Na2SnBr4 (space group Cmmm) by r2SCAN+rVV10 → E_f -1.36 eV per atom